## Al in place of Hf at the 180° domain wall on (010) in polar orthorhombic (Pca21) HfO2, with the tetragonal pattern kept and the polar layers in register, at -1% biaxial strain across the polar axis, charge -1, defect at (0, 0, 0) of the non-polar parent's cell, one defect per 53 Å² of wall
HSE06 on r2SCAN+rVV10 geometries results
remark: not checked against measurements; the wall slides freely from some places; the wall is held partway through a step, so it depends on the defects' spacing; uncorrected for its images' field, which can attract the wall
trapping energy of the defect at the domain wall, positive if attractive: 0.272 eV